Calculated properties

1. tetragonal Rb4BiPu3O12 in I4/mmm: r²SCAN volume 16 Å³ per atom
2. CeY2In3Te6 in C2/m: r2SCAN+rVV10 nearest neighbours (Y–Te) 3.09 Å, nearest neighbours (Ce–Te) 3.18 Å, nearest neighbours (In–Te) 3.34 Å
3. tetragonal zinc sulfate (ZnSO4) in I-4: r2SCAN shifted to the HSE06 gap refractive index at long wavelengths 1.53, electronic permittivity 2.36, refractive index at 589 nm 1.55, birefringence at long wavelengths 0.009, birefringence at 589 nm 0.009, Abbe number 74; vs experimental value: ZnSO4 (zincosite): refractive index = 1.669 (at 589 nm)
4. Heusler Ni2VGa: r²SCAN (remark: metallic, and in good metals electrons carry most of the heat) bulk over shear modulus 4.34, longitudinal sound speed 5.68 km/s, transverse sound speed 2.38 km/s, mean sound speed 2.70 km/s, Debye temperature 352 K, minimum lattice thermal conductivity 1.1 W/(m K)
5. triclinic C7H3Br2NO in P-1: r2SCAN+rVV10 electron density of states mass 6.8 m_e, effective density of conduction states at 300 K 4.5e+20 per cm³, distance to the next conduction band 0.04 eV, hole mass 8.9 m_e, hole density of states mass 9.5 m_e, effective density of valence states at 300 K 7.4e+20 per cm³
6. orthorhombic La2CoSi3 in Fmmm: r²SCAN bulk modulus 89 GPa
7. CsCl-type HfPd: r²SCAN states at the Fermi level 0.83 per eV per atom
8. BaSrNiWO6 in F-43m: r2SCAN+U distance to the next valence band of its spin 0.00 eV
9. Ti2CrGe2 in P4/mbm: r²SCAN volume 16 Å³ per atom
10. monoclinic V4Cr2Ga3C3 in C2/c: r²SCAN mean Bader charge (V) 1.25 e, mean Bader charge (Cr) 0.92 e, mean Bader charge (Ga) -0.56 e, mean Bader charge (C) -1.72 e
11. cubic Rb2CaPuO6 in Fm-3m: r2SCAN shifted to the HSE06 gap with spin–orbit coupling refractive index at long wavelengths 2.06, electronic permittivity 4.23, refractive index at 589 nm 2.31, onset of direct absorption at 1 per μm 2.15 eV, calculated onset above band gap 0.01 eV, onset of direct absorption at 10 per μm 3.61 eV
12. monoclinic SrRhF5 in C2/c: r²SCAN mean Bader charge (Sr) 1.75 e, mean Bader charge (Rh) 1.72 e, mean Bader charge (F) -0.69 e